{"compound": "Y3Ni2Au", "space_group": "P4/mmm", "method": "LDA", "remark": "doubtful: it includes the strain energy of another functional's geometry", "enthalpy of formation [eV per atom]": -0.54}